crystal  system  method  quadrupole coupling eQVzz/h of ⁶⁹Ga [MHz]  net spin on the atom (in its Voronoi cell) [electrons]
gallium nitride  point defect Na_Ga, charge -1, spin 1/2, about Cs symmetry, nucleus: Ga with 4 N at 1.94 to 1.95 Å, 3.43 Å from the atom with the most spin  PBEsol on HSE06 geometries  1.90  -0.001